the gas-phase ion-pair formation e⁻ + Rh(OH)2 → Rh(OH)⁺ + OH⁻ + e⁻ by PBE0-D3(BJ)//ωB97X-D3(BJ) (remark: not checked against measurements; a ground state's spin is unsure) → Eth (thermochemical, 0 K) 10.01 eV